Q: What does rev-vdW-DF2 give for niobium incorporated substitutionally at one lattice site 4.0 Å into ferromagnetic cobalt from its (0001) surface?
A: The vertical position of Nb above the clean surface's outermost atoms is -3.94 Å, the off-centre displacement of the niobium atom is 0.02 Å, the nearest Nb–Co separation is 2.51 Å, the net Bader charge of Nb is 1.04 e, the ΔM$_{slab}$ is -5.1 Bohr magnetons and the largest atomic displacement in the host lattice is 0.11 Å.